formula & space group & system & method & remark & result \\
\hline
trigonal HfTi$_3$Si$_2$C$_6$ & P3m1 & +1.5% (0001) biaxial strain & r2SCAN & doubtful & average high-frequency dielectric constant 13.22; zero-frequency electronic refractive index (directional average) 3.636 \\
cubic Mg$_6$NPAs$_2$ & Fm$\bar{3}$m & - & AM05 & - & calculated min. direct gap 0.758 eV \\
orthorhombic Ti$_2$Rh$_2$Co$_3$Ni & Fmmm & -1.2% uniaxial strain parallel to [001] & rev-vdW-DF2 & - & density of states within about 0.2 eV of the Fermi energy 1.134 states/eV per atom \\
cubic RuAuZnSn & F$\bar{4}$3m & - & r²SCAN+SOC & - & heat of formation 0.11 eV atom⁻¹ \\
tetragonal CuIn$_4$AlSe$_8$ & P$\bar{4}$2m & - & LDA & doubtful: the gap is so narrow that the bands may be inverted & reciprocal of the direction-averaged inverse hole effective mass 0.182 m_0 \\
tetragonal MnRh$_4$ & I4/m & - & PBEsol & not the ground state & magnetic moment 0.55 μB per atom \\
tetragonal SrZn$_2$Al$_2$ & I4/mmm & - & SevenNet-0 (machine-learned potential) & - & lowest zone-center optical phonon frequency (negative if imaginary) 86.27 cm⁻¹ \\
trigonal ZrVNb$_2$N$_4$ & P3m1 & - & OFR2 & - & cell volume per atom 10.4 Å³/atom \\
monoclinic CuAlSeS & Cc & - & SevenNet-0 (machine-learned potential) & - & cell volume per atom 20.4 Å³/atom \\
InGa5Sb6 & R3 & -2% biaxial strain in the (0001) plane & PET-OMAD-S (machine-learned potential) & - & energy relative to the unstrained structure 7.804 meV per atom; mean biaxial stress (tension positive) -2.187 GPa \\
SrCdSn2P4 & I-4 & - & CAM-B3LYP & - & calculated energy gap 3.29 eV \\
Sr2Ca2Mg2As3P & Cm & - & r2SCAN & - & reciprocal of the direction-averaged inverse hole effective mass 0.385 m_0; maximum zone-centre vibrational frequency of the computational cell 305.8 cm⁻¹; excess enthalpy over a mechanical mixture of Cmc21 SrCaMgP$_2$ and Cmc21 SrCaMgAs$_2$ 1.928 meV per atom \\
tetragonal Nb$_2$Ge & P4/nmm & - & HSE06 & - & heat of formation -0.49 eV atom⁻¹ \\
Rb2AuCuSe2 & C2/m & on the lattice of Cs2AuCuSe2 & PBEsol & without LO-TO splitting & highest Γ-point phonon frequency 308 cm⁻¹ \\
CdI2-type hafnium ditelluride & - & pressure: 1 GPa & rMS-RPBEl & - & density of states within about 0.2 eV of the Fermi energy 0.269 states/eV per atom; Fermi-surface average of v$_F$ 4.485 10⁵ m/s \\
tetragonal Ga$_3$B$_4$P$_7$ & I$\bar{4}$m2 & -3% (100) biaxial strain & r²SCAN+D4 & - & cell volume per atom 14.2 Å³/atom \\
rhombohedral InAl$_2$B$_2$As$_5$ & R3m & sheared by +1.12% between the [11$\bar{2}$0] and [0001] axes & LDA & - & energy relative to the unstrained structure 0.300 meV per atom; shearing stress 0.441 GPa \\
tetragonal Sr$_2$MnO$_2$F$_2$ & I4/mmm & in the Sr$_2$CuO$_2$F$_2$ lattice & HSE06 & doubtful: the cells may be in different spin or electronic states, so their differences needn't come from the stated change; without LO-TO splitting & highest Γ-point phonon frequency 591 cm⁻¹ \\
rhombohedral YAuO$_2$ & R$\bar{3}$m & - & HSE06 & - & calculated energy gap 3.64 eV \\
monoclinic Na$_3$RbAg$_2$Bi$_2$ & Pm & - & PET-OMat-S+D3(BJ) (machine-learned potential) & - & B$_0$ 22 GPa \\
1T-PdSe2 & P-3m1 & -1% uniaxial strain along [0001] & rev-vdW-DF2 & - & lowest zone-center optical phonon frequency (negative if imaginary) 117.0 cm⁻¹ \\
trigonal BaCaCu$_2$Si$_2$ & P$\bar{3}$m1 & - & HSE06 & - & density of states within about 0.2 eV of the Fermi energy 0.582 states/eV per atom \\
tetragonal W$_3$Si$_4$ & I4/mmm & - & WC & - & heat of formation -0.36 eV atom⁻¹ \\
tetragonal ScPt$_2$Zn & I4/mmm & -0.75% uniaxial strain parallel to [100] & HSE06 & - & calculated energy gap 0.00 eV \\